Calculated properties

Crystal; Space group; Method; Result
Rh₂IrZn₅ intermetallic; I4/mmm, No. 139; r²SCAN; "zz component of the Rh electric-field-gradient tensor in its principal axis system 6.38 ×10²¹ V/m²; Rh-site field-gradient asymmetry parameter 0.15"
Ta6Nb5Sb; Immm; r²SCAN; "zz component of the Sb electric-field-gradient tensor in its principal axis system 1.24 ×10²¹ V/m²; Sb-site field-gradient asymmetry parameter 0.26; Sb quadrupolar coupling constant CQ (absolute value) 16.3 MHz; highest ν_NQR(Sb) 4.81 MHz"